formula & case & functional & remark & EA [eV] \\
\hline
Hf$_{2}$Se$_{3}$S & nanosheet & PBE0@PBE & - & 4.4 \\
MoWSe$_{4}$ & nanosheet & r²SCAN & - & 3.7 \\
tungsten disulphide (WS$_{2}$) & nanosheet & revPBE & - & 3.9 \\
As4S3Se3 & sheet & PBE & - & 4.8 \\
molybdenum(IV) sulfide (MoS$_{2}$) & nanosheet, biaxial strain ε$_{∥}$ = -1.2% & r²SCAN & - & 4.2 \\
indium(II) selenide (InSe) & nanosheet, biaxial strain ε$_{∥}$ = -0.75% & MS2 & - & 4.0 \\
GaOCl & sheet & PBEsol & - & 6.7 \\
WO2 & sheet & LDA & - & 5.1 \\
zinc(II) oxide (ZnO) & nanosheet & HSE06 & - & 3.0 \\
Ga$_{2}$TeSe & nanosheet, uniaxially strained in-plane by +1%, normal to a shortest lattice vector & r²SCAN & doubtful & 4.1 \\
hafnium disulphide (HfS$_{2}$) & nanosheet & PBE & - & 5.1 \\
ZrHfS$_{3}$Se & nanosheet & rev-vdW-DF2 & - & 5.4 \\
BiSbSe3 & sheet, +4.8% biaxial strain in its plane & LDA & doubtful & 6.0 \\
Pt2SSe3 & sheet, +1% biaxial strain in its plane & PBE & doubtful & 4.3 \\
ZrSSe & sheet & HSE06 & doubtful & 4.9 \\
SnSSe & nanosheet, biaxial strain ε$_{∥}$ = +2.4% & r²SCAN & doubtful & 5.2 \\
SnO2 & sheet & LDA & - & 5.9 \\
lead sulphide (PbS) & nanosheet & LDA & - & 3.1 \\
GeBi$_{2}$Te$_{4}$ & nanosheet, biaxial strain ε$_{∥}$ = +1.5% & MS2 & doubtful & 4.6 \\
Bi$_{2}$PbSe$_{4}$ & nanosheet & r²SCAN & - & 5.0 \\
PbSnSSe & nanosheet, biaxial strain ε$_{∥}$ = +0.75% & LDA & doubtful & 3.7 \\
Ga$_{2}$Sb$_{2}$S$_{3}$Te$_{3}$ & nanosheet & SCAN & doubtful & 4.5 \\
Sn$_{2}$SO & nanosheet, biaxial strain ε$_{∥}$ = -2% & PBEsol & doubtful & 3.7 \\
VReTe4 & sheet & PBEsol & - & 4.1 \\
gallium(II) telluride (GaTe) & nanosheet, uniaxially strained in-plane by +1%, normal to a shortest lattice vector & PBEsol+D3 & - & 3.6 \\
titanium(IV) sulfide (TiS$_{2}$) & nanosheet, with the lattice vectors of ZrS$_{2}$ & PBEsol & - & 5.7 \\
HfSSe & nanosheet & PBE & - & 5.0 \\
MoWO$_{6}$ & nanosheet & HSE03 & doubtful & 7.0 \\
Sn$_{2}$TiZrS$_{8}$ & nanosheet & optB88-vdW & - & 6.7 \\
CdSeMoO$_{6}$ & nanosheet, biaxial strain ε$_{∥}$ = +0.5% & r²SCAN & - & 5.1 \\
ZrNBr & sheet & HSE06 & - & 4.3 \\
antimony tritelluride (Sb$_{2}$Te$_{3}$) & nanosheet & PBE+D3 & - & 4.1 \\